Simulation summary

1. a-InGaZnO4 at a low density of 5.53 g/cm³, O atom (bonded to 1 Ga and 2 Zn; 2.51 Å from the defect) at interstitial H (charge -1; as H on metal; nearest metals Zn at 1.8 Å, In at 1.9 Å, Zn at 2.5 Å, Ga at 2.8 Å and In at 3.1 Å): r²SCAN (remark: such values missed their lab check; a learned potential made the glass; usually not the lowest form at this charge) nuclear quadrupole coupling constant C_Q of ¹⁷O 5.16 MHz, asymmetry parameter of the nuclear quadrupole interaction 0.50